According to HSE12s, rhombohedral Co1 Ni1 Sn4 [R-3m, No. 166] has a bulk modulus B of 101 GPa.

At the HSE06 level, tetragonal Al1 Au2 Cd1 [P4/mmm, No. 123] shows a bulk modulus B of 110 GPa.